First-principles data

compound, symmetry, case, expt., functional, remark, E_form [eV/atom]
La2CuP2Se, P-6m2, -, -, PBEsol, -, -0.81
GeGa2Te4, "R3m, #160", -, -, r2SCAN, doubtful: it includes the strain energy of another functional's geometry, -0.18
Hf3Nb3Al6C10, P-3m1, -, -, PBEsol, -, -0.46
PbSiGe2, "P-4m2, #115", -, -, PET-MAD-S 1.6 (machine-learned potential), -, 0.19
NbSbBr, "P-6m2, #187", -, -, PBE, doubtful: it includes the strain energy of another functional's geometry, -0.30
ordered HfGeSe0.5S0.5, "P4mm, #99", -, -, PBEsol, doubtful: it includes the strain energy of another functional's geometry, -1.09
CsMgMnF6, "Imma, #74", -, -, PBE+U, -, -3.27
wurtzite CdS, -, -, "formation enthalpy -162 kJ/mol (α (hexagonal), 298 K)", PBE, -, -0.64
W3VSi8, "C2/m, #12", -, -, PW91, doubtful: it includes the strain energy of another functional's geometry, -0.31
PdCoSi4, P4/mmm, -, -, PBE, -, -0.35
In2SiS, "R3m, #160", -, -, SevenNet-0 (machine-learned potential), -, -0.15
CuInSn2O6, "Pmm2, #25", -, -, MACE-MPA-0 (machine-learned potential), -, -1.31
InGaO3, "R32, #155", -, -, PBEsol, -, -1.74
HfTiVTe6, "P3m1, #156", -, -, optB88-vdW, doubtful: it includes the strain energy of another functional's geometry, -0.57
SbGa3P3As, "Cm, #8", -, -, PBE, -, -0.12
Pb7S4Se3, "R-3m, #166", "43% unlike-species pairs, R-3m ordering", -, AM05, -, -0.52
Cd3SSeTe, "Imm2, #44", -, -, PET-OMAD-S (machine-learned potential), -, -0.50
PbRuN2, R3m, -, -, PBE, doubtful: it includes the strain energy of another functional's geometry, 0.64
ZnBi2TiO6, "R3, #146", -, -, r2SCAN, doubtful: it includes the strain energy of another functional's geometry, -2.01
ZrNb2N3, "P-62m, #189", -, -, PET-OMAD-S (machine-learned potential), -, -1.54
Cs2AgLaCl6, "Fm-3m, #225", -, -, PET-OMat-S (machine-learned potential), -, -2.05
double perovskite Ca2FeMoO6, -, -, -, PBE+U, -, -2.60
CdIn2GeO6, "R3, #146", -, -, SevenNet-l3i5 (machine-learned potential), -, -1.48
CsHgBr3, P63/mmc, -, -, PET-OMat-S+D3(BJ) (machine-learned potential), -, -1.26
ordered In0.5Al0.5N, "R3m, #160", -, -, LDA, -, -0.87
TlAu3NI, "P3m1, #156", -, -, PBE, doubtful: it includes the strain energy of another functional's geometry, 0.44
WCrCuAl5, P4/mmm, -, -, SevenNet-l3i5 (machine-learned potential), -, -0.17
KLaZr2O6, "I-42m, #121", -, -, LDA, doubtful: it includes the strain energy of another functional's geometry, -3.55
ordered Sn0.25Ge0.75Br2, "P-6m2, #187", -, -, LDA, doubtful: it includes the strain energy of another functional's geometry, -0.74
ordered Hf0.25Ti0.75O2, "Pmmm, #47", -, -, MACE-MPA-0 (machine-learned potential), -, -3.29
cubic CsSnI3, -, -, -, PBE, -, -1.07
GeSc2Sb2Te7, "P-3m1, #164", -, -, rev-vdW-DF2, -, -0.56